DFT results

[DFT-r2SCAN] amorphous In2O3, In atom (bonded to 6 O; 3.77 Å from the defect) at an O vacancy with one H 2.1 Å away (charge -1; as H on metal; the missing O was bonded to 3 In; the metals nearest to the vacant site are In at 1.6 Å, In at 1.8 Å, In at 2.1 Å, In at 3.6 Å and In at 3.8 Å) (remark: not checked against measurements; a learned potential made the glass; it may ionize in a larger cell; metals trap two of the electrons, and in HSE06 such forms are almost never as stable as charge +1; without the cell's charged background, about 0.2 eV higher per unit of positive charge; with the core hole its sign may differ): In 1s binding energy shift in the initial-state approximation, relative to the In mean in the pristine film = 0.07 eV, In 1s BE shift (initial state only, same atom, defective minus pristine) = 0.02 eV
[DFT-r2SCAN] amorphous ternary oxide containing indium and gallium in a mole ratio of 3 to 1, In atom (bonded to 6 O; 3.28 Å from the defect) at interstitial H (charge -1; as a hydroxyl; nearest metals Ga at 2.3 Å, Ga at 2.4 Å, In at 2.8 Å, In at 3.0 Å and In at 3.1 Å) (remark: not checked against measurements; a learned potential made the glass; it may ionize in a larger cell; metals trap two of the electrons, and in HSE06 such forms are almost never as stable as charge +1; without the cell's charged background, about 0.2 eV higher per unit of positive charge; with the core hole its sign may differ): In 1s binding energy shift in the initial-state approximation, relative to the In mean in the pristine film = 0.04 eV, In 1s BE shift (initial state only, same atom, defective minus pristine) = -0.05 eV